Computed values

LAK on r2SCAN geometries predicts that a Zn atom (bonded to 4 O; to 5 O without the defect; 2.07 Å from the defect) at an O vacancy (charge 0; the missing O was bonded to 1 In and 3 Zn; nearest metals Zn at 1.7 Å, In at 1.9 Å, Zn at 2.1 Å, Zn at 2.4 Å and Zn at 3.2 Å) in a-In-Zn-O (cation ratio In:Zn = 1:3) (remark: such values missed their lab check; a learned potential made the glass; it may ionize in a larger cell; the sign means little, as η is near 1) has a quadrupole coupling C_Q of ⁶⁷Zn of 25.1 MHz.
LC-ωPBE-D3(BJ)/SMD//B3LYP-D4 predicts that the aqueous Si(OH)3-OSi(OH)3 + H3PO4 reaction (Si–O cleavage, SiO2 cluster model) (3 additional H2O treated explicitly, etchant at 1 mol dm⁻³, associative route as a second alternative to the lowest found) (remark: this method missed its lab check) has a Gibbs energy barrier at 25 °C (largest rise from the reactants or any minimum reached first) of 73.6 kJ/mol.
r2SCAN+rVV10 gives methoxo(methyl)bis(methylcyclopentadienyl)hafnium adsorbed on a full inhibitor layer of butanal (bound by butanal → C4H7O* + ½ H2; 4.0 per nm²), less one molecule per cell, on W(110) (clean surface) (surface cell area 1.48 nm²) (remark: not checked against measurements) a molecular adsorption energy (negative if bound) of -1.12 eV.
transition-state theory on RPBE//r2SCAN+rVV10 predicts that the reaction AsH3(g) → AsH2* + H* (dissociative adsorption) at the two atoms of one dimer (bare Si and bare Si) on H-terminated Si(001)-(2×1) except at the reaction site (2.36 nm² supercell) (remark: r2SCAN+rVV10 missed its lab check on barriers) has a log10 of the rate of crossing the barrier in s⁻¹ (from the gas at 1 Torr, per free site, 400 °C) of 1.0, a log10 of the rate of crossing the barrier in s⁻¹ (from the gas at 1 Torr, per free site, 600 °C) of 1.4, a log10 of the rate of crossing the barrier in s⁻¹ (from the gas at 1 Torr, per free site, 800 °C) of 1.7, a log10 of the rate of crossing the barrier in s⁻¹ (from the gas at 1 Torr, per free site, 1000 °C) of 1.9, a log10 of the rate constant of crossing the barrier in s⁻¹ (from the adsorbed state, 400 °C) of 9.7 and a log10 of the rate constant of crossing the barrier in s⁻¹ (from the adsorbed state, 600 °C) of 10.4.
rev-vdW-DF2 gives single Al atom on unsupported 1H-phase TaS2 monolayer with one substitutional O at an upper-face S site (at the first-order saddle point of the penetration path) a shortest Al-Ta distance of 2.77 Å and a deformation energy of the sheet of 4.81 eV.
rev-vdW-DF2 gives N,N'-dimethylacetamidinate adsorbates on the Ni/Si-terminated NiSi(111) surface (1.54 nm² cell, Me-amd: N,N'-dimethylacetamidinate) (remark: not checked against measurements; a forced packing, past saturation) a mean formation energy per adsorbate (4.5 per nm², against CH4(g), NH3(g) and H2(g)) of 3.89 eV.
r2SCAN-D4/SMD//B3LYP-D4 predicts that the aqueous cleavage of the Al-O bond of Al(OH)2(H2O)-OSi(OH)3 (a cluster model of a silicate of Al) by acid hydrolysis with H3O⁺ (hydrolytic pathway, 1 M etchant, 3 added explicit waters) (remark: this method missed its lab check; the metal has fewer neighbors than in many solids, so may react far more easily than its film; the metal may hold too few waters; ωB97M-V's barriers on metals are below measured ones; forms with a further bridge, which can be much lower, were left out) has a Gibbs energy barrier at 25 °C (largest rise from the reactants or any minimum reached first) of 39.9 kJ/mol and a log10 of the Eyring rate per bond in s⁻¹ (25 °C, 1 mol/L of etchant) of 5.8.
optB88-vdW//r2SCAN+rVV10 predicts that the reaction [C4H10O3Si]H* + MoO2Cl2 → [C4H10O3Si]MoO2Cl* + HCl at a full inhibitor layer of butyltrihydroxysilane (bound by Si(nBu)(OH)3 + NH2* → SiC4H11O3* + NH3; 3.4 per nm²) on amorphous Si3N4 with 4.3 NH2 and 4.3 NH per nm² (1.16 nm² cell) (remark: not checked against measurements; its edge-sharing tetrahedra may be unusually reactive; one patch of a glass that a learned potential made; the separated products may be too high; the slab has a lower form) has a reaction energy (from the separated reactants to the separated products) of 0.01 eV.
ωB97M-V//ωB97X-D3(BJ) gives the gas-phase ion-pair formation e⁻ + MoOCl3 → MoCl3⁺ + O⁻ + e⁻ (remark: not checked against measurements) a thermochemical threshold energy at 0 K of 13.44 eV.
r2SCAN predicts that the C–S complex (C_O–S_O) in monoclinic HfO2 in No. 14 (0 charge state, on two oxygen sites, the first with 3 hafnium neighbors at 2.04–2.14 Å, the second with 4 at 2.14–2.25 Å) (remark: such values missed their lab check) has an initial-state O 1s binding-energy shift from the perfect crystal (one atom 2.4 Å from the defect's centre) of -0.24 eV, an initial-state O 1s binding-energy shift from the perfect crystal (one atom 2.6 Å from the defect's centre) of 0.01 eV, an initial-state O 1s binding-energy shift from the perfect crystal (one atom 2.7 Å from the defect's centre) of -0.28 eV, an initial-state O 1s binding-energy shift from the perfect crystal (one atom 2.9 Å from the defect's centre) of -0.27 eV, an initial-state O 1s binding-energy shift from the perfect crystal (mean over 2 atoms 3.3 Å from the defect's centre) of -0.03 eV and an initial-state O 1s binding-energy shift from the perfect crystal (one atom 3.6 Å from the defect's centre) of 0.26 eV.
HSE06 gives carbon adatom on free-standing single-layer 1T-HfS2 (remark: the same atoms are lower as another defect; such sites, shapes and spins missed their lab check) a net spin moment (charge +2) of 0.0 μB, a distance from the C atom to its nearest neighbour, S (charge +2) of 1.67 Å, a Bader charge of the C atom (charge +2) of -0.77 e, a net spin moment (charge +1) of 1 μB, a distance from the C atom to its nearest neighbour, S (charge +1) of 1.73 Å and a Bader charge of the C atom (charge +1) of -0.83 e.
binary-encounter-Bethe (BEB) theory on Hartree-Fock orbitals with an ωB97M-V threshold predicts that gaseous SiH3(StBu) (name: (tert-butanethiolato)silane) (remark: not checked against measurements) has a total electron-impact ionization cross section at 10 eV of 0.244 Å², a total electron-impact ionization cross section at 12 eV of 0.783 Å², a total electron-impact ionization cross section at 15 eV of 2.52 Å², a total electron-impact ionization cross section at 20 eV of 6.70 Å², a total electron-impact ionization cross section at 30 eV of 12.8 Å² and a total electron-impact ionization cross section at 50 eV of 17.5 Å².
rev-vdW-DF2 predicts that the elementary step CH3C(CH)(CH3)N* → CH3C(CH)CH3* + N* on Si-terminated MoSi2(10-11) (hexagonal phase) has a C-N distance in the transition state (breaking bond) of 2.21 Å, a magnitude of the transition state's imaginary frequency (rigid slab) of 214 cm-1, a net Bader charge on the adsorbate in the transition state of -2.52 e and a zero-point correction to the forward barrier of -0.08 eV.
LC-ωPBE-D3(BJ)/SMD//B3LYP-D4 with no outer waters gives the aqueous conversion of [Hf(SO4)(H2O)7]²⁺ (square antiprismatic, singlet, ligand bound by 1 sulfuryl O) to [Hf(SO4)(H2O)6]²⁺ (dodecahedral, singlet, ligand bound by 2 sulfuryl O) (balanced by liquid water; ligand, in any protonation state: sulfate) (remark: not checked against measurements) a standard Gibbs energy change at 25 °C of -14.8 kJ/mol.
r2SCAN ΔSCF on HSE06 geometries predicts that an O atom (bonded to 1 H at 0.99 Å and 2 Si at 1.74 to 1.88 Å; bonded to the added H; 1.1 Å into the amorphous SiO2 from the interface) at interstitial H (charge +1; 1.3 Å into the amorphous SiO2 from the interface) in a stack of SiO2 on Si0.75Ge0.25(110) biaxially strained to the Si lattice constant (remark: atoms' shifts narrowly missed their lab check; one small model of the interface) has a core-level O 1s binding-energy shift (relative to the mean line inside the amorphous SiO2 without the defect) of 2.00 eV.
LDA predicts that the perovskite polymorph of SrSnO3 (biaxially strained (110) film, ε = +2%, Pnma structure, pseudocubic axes a_pc ≤ b_pc) (remark: the same calculation in PBEsol on the r2SCAN+rVV10 structure missed its lab check) has an optical permittivity along a of 4.46, an optical permittivity along b of 4.46 and an optical permittivity along c of 4.47.